Calculated properties

crystal & symmetry & system & theory & remark & result \\
\hline
Ti2VCN2 & C2/m, monoclinic & -1.5% biaxial strain in the (100) plane, other dimensions held & DFT-PBEsol & - & near-Fermi-level density of states (DOS, window half-width ≈ 0.4 eV) 0.420 states/eV per atom; half-trace of the in-plane stress tensor (compression negative) -11.43 GPa \\
3R-niobium(IV) sulfide & - & - & DFT (LDA) & - & average volume per atom 18 Å³/atom \\
MnFePt6 & Fm-3m, cubic & - & AM05 & - & net magnetization 1.1 Bohr magnetons per atom \\
Ge7Si5 & Cm, monoclinic & - & DFT-r2SCAN & - & ΔEf 0.0 eV atom⁻¹ \\
HfMn6Sn6 & P6/mmm, hexagonal & -0.75% biaxial strain in the (0001) plane & DFT-PBE & - & average volume per atom 17 Å³/atom \\
β-trisilicon tetranitride & - & +2% biaxial strain in the (10-10) plane & DFT-PBEsol & doubtful & strain energy Es 11.83 meV/atom \\
TiFeO3 & R3c, rhombohedral & - & DFT (LDA) & - & net magnetization 0.8 Bohr magnetons per atom \\
CdZnTe2 & R3m, rhombohedral & - & DFT (LDA) & - & bulk modulus B0 50 GPa \\
YAlN2 & P3m1, trigonal & - & DFT-PBEsol & - & ΔEf -1.3 eV atom⁻¹ \\
InGaAlAs3 & P3m1, trigonal & - & SevenNet-0 (machine-learned potential) & without LO-TO splitting & highest optical phonon frequency at Γ 289 cm^-1 \\
W2TiReS8 & P3m1, trigonal & - & PBE+D3(BJ) & - & net magnetization 0.0 Bohr magnetons per atom \\
GdLaO3 & P3m1 & - & DFT-PBEsol & - & ΔEf -3.5 eV atom⁻¹ \\
hcp elemental rhodium & - & - & GFN1-xTB (tight binding) & without LO-TO splitting & highest optical phonon frequency at Γ 180 cm^-1 \\
HfSiC2 & R3m, rhombohedral & +1.5% uniaxial strain along [1-100] & HSE06@PBE & - & computed E_gap 2.0 eV \\
CSi11 & Pmm2 & - & DFT-PBE & - & computed E_gap 0.0 eV \\
AuFeTe2 & P-3m1, trigonal & - & LDA (VWN) & - & near-Fermi-level density of states (DOS, window half-width ≈ 0.4 eV) 0.881 states/eV per atom; max. atomic spin moment ms 1.049 μ_B \\